Simulation summary

Calculations on a neutral Ti vacancy (site 2 of 3) in Ge5 Ni2 Pt3 Ti5 (C2) (30-atom cell, from the pure elements) with DFT-r2SCAN yield a defect formation enthalpy ΔH_f of 4.28 eV. With MACE-MPA-0 (machine-learned potential), we obtain for a neutral Al antisite on the Pu site in C15 PuAl₂ (24-atom cell, Pu-rich) a defect formation enthalpy ΔH_f of 1.94 eV. With r2SCAN+rVV10, we obtain for a neutral Rb vacancy in As1 Pb1 Rb1 (P6₃mc) (24-atom cell, from the pure elements) a defect formation enthalpy ΔH_f of 2.11 eV. Calculations on neutral C at an interstitial site in Al1 Pt1 W1 (I4̄m2) (24-atom cell, from the pure elements) with DFT-r2SCAN yield a defect formation enthalpy ΔH_f of 1.31 eV.